Computed values

DD-r2SCANH with spin-orbit coupling run on Mg2In2Te5 [P-3m1, #164] finished: excess of the least direct gap over the band gap by DD-r2SCANH = 0.00 eV
DD-r2SCANH with spin-orbit coupling run on MgZnPtO4 [Imma] finished: excess of the least direct gap over the band gap by DD-r2SCANH = 0.00 eV